formula; symmetry; system; method; remark; Fermi velocity averaged over the Fermi surface [10⁵ m/s]
orthorhombic MnFeNi; #44; -2.4% (001) biaxial strain; vdW-DF-cx; doubtful; 2.216